First-principles data

## Ge_2O≡Ge dangling bond near the Ge(001)/HfO2 interface, 0.4 Å into the Ge from interface 2, the lower (001) face of Ge against HfO2, total charge 0, reaction: Ge• + H2O → Ge-OH + H
LC-ωPBE results
remark: one path at one site in one model; the start was held apart, and is no minimum; the released atom ends up bonded, not free; may include a change elsewhere in the stack; more than one step, with one saddle converged; the path dips below its start; not checked against measurements
forward barrier: 0.79 eV

## formation of cyclo[C(CH2CH3)CH2CH2CH2CH2]* and H* from cyclo[CH(CH2CH3)CH2CH2CH2CH2]* on the Ir(100) facet
RPBE//rev-vdW-DF2 results
remark: not checked against measurements
reaction energy (each species adsorbed separately): 0.28 eV

## gallium zinc oxide (amorphous, 1 Ga per 5 Zn), O atom (neighbours Ga at 1.85 Å (which has 4 O), Zn at 1.93 Å (4 O), Zn at 2.08 Å (4 O); 2.67 Å from the defect) at interstitial H (charge -1; as H on metal; nearest metals Zn at 1.6 Å, Zn at 1.7 Å, Zn at 2.8 Å, Zn at 3.1 Å and Zn at 3.2 Å)
r2SCAN results
remark: not checked against measurements; a learned potential made the glass; usually not the lowest form at this charge; includes a lasting rearrangement of the glass; without the cell's charged background, about 0.2 eV higher per unit of positive charge; with the core hole its sign may differ
initial-state O 1s binding-energy shift (relative to its element's mean in the defect-free film): -0.29 eV
initial-state O 1s binding-energy shift (relative to the same atom without the defect): -0.53 eV

## diffusion of the pair of substitutional Cl and a vacancy on Al sites along the Σ11 (113)[1-10] symmetric tilt grain boundary in L12 Al3Sc
r2SCAN results
remark: not checked against measurements
segregation energy from the same defect in bulk Al3Sc (negative if bound): -1.08 eV

## gas-phase dissociative electron attachment e⁻ + Mg(tBu)2 → Mg(tBu) + tBu⁻
PBE0-D3(BJ)//ωB97X-D3(BJ) results
remark: not checked against measurements
thermochemical threshold energy at 0 K: 1.94 eV

## amorphous multicomponent oxide with In, Ga and Zn cations in a mole ratio of 2:3:1, O atom (neighbours Ga at 1.89 Å (which has 4 O), Ga at 2.03 Å (5 O), Zn at 2.10 Å (4 O), In at 2.41 Å (4 O); 2.1 Å from the defect) at an O vacancy (charge +1; the missing O was bonded to 1 In and 2 Ga; nearest metals In at 1.4 Å, Ga at 2.0 Å, Ga at 2.4 Å, In at 3.3 Å and Zn at 3.5 Å)
LAK on r²SCAN geometries results
remark: a learned potential made the glass; this form is never the stable one in HSE06
net s spin on the atom (in its PAW sphere): 0.007 electrons
net p spin on the atom (in its PAW sphere): 0.089 electrons

## the reaction Pt(CH3)2(CO)2(g) + 2 (CH3)2NNH2(g) → Pt(s) + 2 CH3NCH2(g) + 2 HCN(g) + 2 CO(g) + 5 H2(g)
CCSD(T) with measured sublimation enthalpies results
reaction enthalpy at 298 K: 2.81 eV

## TiSi (space group Pnma), Sb on Si's site, rich limits set by the pure elements or spontaneous vacancies, ignoring other compounds
optB86b-vdW on r²SCAN geometries results
remark: not checked against measurements
solution energy (Ti-rich, Sb from bulk Sb): 0.33 eV
solution energy (Si-rich, Sb from bulk Sb): 1.88 eV

## B2Zr (space group P6/mmm), interstitial F atom, p(F2) = 1 bar, compound formation neglected
r²SCAN+rVV10 on rescaled r²SCAN geometries results
remark: not checked against measurements
log10 of the solubility in F atoms per host atom (100 °C): -40.0
log10 of the solubility in F atoms per host atom (400 °C): -24.4
log10 of the solubility in F atoms per host atom (800 °C): -17.1

## P at the Mo(110)/Ti(0001) coincidence interface, 1.05 nm² of interface per solute atom, supercell with 15:14 surface cells, rotation angle 0.4°, in-plane strains in Ti of 1.4% and -0.6%
r2SCAN results
remark: this method missed its lab check; an idealized interface, with no sites tried inside the Ti; the partner has distorted; the host has moments that may be an artifact
Rice-Wang change in the work of separation per solute atom (negative if embrittling) (solute on the Ti fracture surface): 0.54 eV
change in the work of separation per area (solute on the Ti fracture surface): 0.08 J/m²

## w-AlN, defect pair of a B atom occupying an Al lattice site and an O atom occupying a N lattice site, charge 0, spin 1/2, about Cs symmetry, nucleus: Al with 4 N at 1.88 to 1.94 Å, 3.25 Å from the atom with the most spin
r²SCAN on HSE06 geometries results
quadrupole coupling eQVzz/h of ²⁷Al: -2.33 MHz
net spin on the atom (in its Voronoi cell): 0.022 electrons

## W-doped Zn2SnO4 (P4122) with 3.12% of the Zn sites substituted (7.7×10²⁰ cm⁻³), periodically repeated neutral dopants, site with 6 O neighbors and point symmetry 2, r2SCAN lattice constants of the pristine host, no SOC
LAK on r²SCAN geometries results
remark: not checked against measurements
magnetic moment per dopant: 3.02 μB
magnetic moment on W: 2.32 μB
magnetic moment on W's neighbors: 0.13 μB